Computed values

Crystal, Symmetry, Case, Functional, net spin moment [μB per atom]
Cu2In2HfSnO8, Imm2, -, MS2, 0.03
MnFePt2, P4/mmm, -, PBEsol, 0.00
Sn3CuO4, P4mm, "(100) plane strained biaxially by -2.4%, remaining dimensions unchanged", PBE+D3(BJ), 0.10
Nb2VN3, Immm, at p = 3 GPa, PBEsol, 0.14